Simulation summary

formula  symmetry  functional  remark  energy of mixing from Ag3Hg2In3Te8 and Ag3Hg2In3Se8 in the P-4 structure [meV/atom]
Ag3Hg2In3Te4Se4  P2  LDA  doubtful: it includes the strain energy of another functional's geometry  12.61